DFT results

Ti4AlSiC2 (P-6m2); HISS; N(E) within ~0.4 eV of E_F: 0.294 states/eV per atom
Au14ZnIn (P4/mmm), neutral boron in an interstitial position, calculated in a cell of 32 atoms; r2SCAN; N(E) within ~0.4 eV of E_F: 0.284 states/eV per atom